compound & case & theory & remark & result \\
\hline
polar orthorhombic (Pca21) Hf0.5Zr0.5O2 with Pr on 6.25% of the cation sites and compensating vacancies on 1.56% of the O sites & stress-free, one quasi-random Hf15Zr15Pr2O63 cell, uniform polarization reversal with oxygen crossing the cation planes, through Pbcm & DFT (PBEsol) & the same calculation in r2SCAN+rVV10 missed its lab check; real films switch at far lower fields & intrinsic switching field from the maximum slope of the energy path, forward 16.8 MV/cm; backward-switching intrinsic E$_{c}$, from the steepest gradient of the energy–polarization path 16.3 MV/cm \\
isolated slab with 6 metal-atom layers built from bulk ferroelectric Pca21 Hf$_{0.5}$Zr$_{0.5}$O$_{2}$ in the (100) orientation & P along c, Hf/Zr alternating planes, 1×2, bare, 2×Lu_Hf and 1×V_O per 51 Å² cell, dopants in cation layer 2 from the undoped film's lower-vacuum-level face & PBEsol on r²SCAN+rVV10 geometries & not checked against measurements; the doped film is only metastable & Lu incorporation energy from bixbyite Lu$_{2}$O$_{3}$ with monoclinic HfO$_{2}$ formed 0.312 eV per Lu; doping-induced change in the vacuum-level step (face with the higher undoped vacuum level minus face with the lower) -0.48 eV \\